Computed values

Within LAK ΔSCF on r2SCAN geometries, an O atom (neighbours Ga at 1.86 Å (which has 4 O), Ga at 1.89 Å (4 O), Ga at 1.98 Å (4 O); 1.81 Å from the defect) at an O vacancy (charge +2; the missing O was bonded to 3 Ga; nearest metals Ga at 1.8 Å, Ga at 2.4 Å, Ga at 2.6 Å, Ga at 2.9 Å and Ga at 3.3 Å) in amorphous Ga-Zn mixed oxide with a molar Ga-to-Zn ratio of 5:1 (remark: not checked against measurements; a learned potential made the glass; includes a lasting rearrangement of the glass; without the cell's charged background, about 0.2 eV higher per unit of positive charge) is found to have an O 1s core-level shift (CLS) from the mean O binding energy in the pristine film of 0.66 eV.

Within PBEsol ΔSCF on r2SCAN geometries, an O atom (bonded to 2 Zr at 1.99 to 2.18 Å and 1 La at 2.19 Å; bonded to the added La; 2.6 Å into the monoclinic ZrO2(010) from the electrode's outer plane) at La on Ti's site (0.6 Å outside the electrode's outer plane) in a stack of stack of ZrO₂ (monoclinic, (010) orientation) between TiN(001) electrodes with its oxygen content raised by 5.5 atoms/nm² (remark: atoms' shifts narrowly missed their lab check; one small model of the interface; the shift's zero is unsure by a few tenths of an eV) is found to have a BE(O 1s) − mean BE(O 1s in defect-free monoclinic ZrO₂(010), 3–5.5 Å from the metal) of -0.69 eV, an O 1s initial-state BE shift relative to the average for atoms between 3 and 5.5 Å from the metal in pristine monoclinic ZrO₂(010) of -0.51 eV and an O 1s ΔBE, final-state part (ref. mean line 3–5.5 Å from the metal in defect-free m-ZrO₂(010)) of -0.18 eV.

Within LAK ΔSCF on r2SCAN geometries, an O atom (neighbours Ga at 1.81 Å (which has 3 O), Zn at 1.93 Å (4 O), Zn at 1.98 Å (4 O); 2.87 Å from the defect) at an O vacancy holding one H (charge +1; as H on metal; the missing O was bonded to 1 Ga and 3 Zn; nearest metals Zn at 1.9 Å, Ga at 2.0 Å, Zn at 2.0 Å, Zn at 2.4 Å and Zn at 3.1 Å) in amorphous Ga-Zn mixed oxide with a molar Ga-to-Zn ratio of 1:5 (remark: not checked against measurements; a learned potential made the glass; without the cell's charged background, about 0.2 eV higher per unit of positive charge) is found to have an O 1s core-level shift (CLS) from the mean O binding energy in the pristine film of -0.50 eV.

Within HSE06 ΔSCF on r2SCAN geometries, an O atom (neighbours Ga at 1.87 Å (which has 5 O), Zn at 1.91 Å (4 O), In at 2.07 Å (6 O); 2.4 Å from the defect) at an O vacancy holding one H (charge +1; as H on metal; the missing O was bonded to 1 In and 2 Ga; nearest metals Ga at 1.9 Å, Ga at 2.2 Å, In at 2.8 Å, In at 3.4 Å and In at 3.5 Å) in amorphous In-Ga-Zn oxide (In:Ga:Zn = 3:1:1) (remark: not checked against measurements; a learned potential made the glass; without the cell's charged background, about 0.2 eV higher per unit of positive charge) is found to have an O 1s core-level shift (CLS) from the mean O binding energy in the pristine film of -0.35 eV.

An O atom (of a hydroxyl; neighbours In at 2.11 Å (which has 5 O), In at 2.46 Å (6 O), In at 2.51 Å (5 O); H at 0.977 Å; 0.98 Å from the defect) at interstitial H (charge -1; as a hydroxyl; nearest metals In at 2.6 Å, Ga at 2.8 Å, In at 2.9 Å, Ga at 3.0 Å and In at 3.1 Å) in amorphous In-Ga-Zn oxide (In:Ga:Zn = 2:3:1) was studied in r2SCAN ΔSCF (remark: a learned potential made the glass; metals trap two of the electrons, and in HSE06 such forms are almost never as stable as charge +1; includes a lasting rearrangement of the glass; without the cell's charged background, about 0.2 eV higher per unit of positive charge), where its O 1s core-level shift (CLS) from the mean O binding energy in the pristine film equals 1.19 eV.

Within r2SCAN ΔSCF on HSE06 geometries, an O atom (bonded to 2 Ga at 1.81 to 1.82 Å with an angle of 151°; 1.9 Å from the defect's centre; 3.9 Å into the amorphous InGaZnO4 from the interface) at a Ga vacancy with added 2 H (charge -1; 2.4 Å into the amorphous InGaZnO4 from the interface) in a stack of all-amorphous SiO₂-on-InGaZnO₄ stack (remark: atoms' shifts narrowly missed their lab check; one small model of the interface; includes a wider rearrangement of the stack; atoms move off their sites) is found to have an O 1s chemical shift relative to the same atom in the absence of the defect of -1.02 eV.

Within PBEsol ΔSCF on HSE06 geometries, an O atom (bonded to 3 Al at 1.76 to 2.04 Å; 2.1 Å from the defect's centre; 3.1 Å into the amorphous Al2O3 from the interface at the Ga face (0001) of Al0.25Ga0.75N) at an O vacancy (charge +2; 3.6 Å into the amorphous Al2O3 from the interface at the Ga face (0001) of Al0.25Ga0.75N) in a stack of Al₂O₃ film on the Al₀.₂₅Ga₀.₇₅N(0001) substrate (remark: atoms' shifts narrowly missed their lab check; one small model of the interface; the glass has partly ordered; includes a wider rearrangement of the stack) is found to have a ΔEB(O 1s) referenced to the average line position inside the a-Al₂O₃ layer without the defect of 0.38 eV, an O 1s initial-state shift with respect to the average binding energy in the interior of the amorphous Al₂O₃ without the defect of 0.47 eV and a ΔBE(O 1s), final-state component, w.r.t. avg. BE inside defect-free a-Al₂O₃ of -0.09 eV.

An O atom (neighbours Ga at 1.96 Å (which has 5 O), In at 2.08 Å (6 O), In at 2.08 Å (5 O); 2.61 Å from the defect) at an O vacancy holding one H (charge +1; as H on metal; the missing O was bonded to 4 In; nearest metals In at 2.2 Å, In at 2.2 Å, In at 2.4 Å, In at 2.6 Å and In at 3.6 Å) in amorphous In-Ga oxide (In:Ga = 2:1) was studied in HSE06 ΔSCF on r2SCAN geometries (remark: not checked against measurements; a learned potential made the glass; without the cell's charged background, about 0.2 eV higher per unit of positive charge), where its O 1s core-level shift (CLS) from the mean O binding energy in the pristine film equals -0.43 eV.